crystal & space group & functional & remark & magnetic moment [μB/atom] \\
\hline
Cs2GdGaO4 & No. 82 & DFT-r2SCAN & the magnetic order is undecided & 0.88 \\
C6H8O4Se2 & No. 2 & r2SCAN+rVV10 & - & 0.00 \\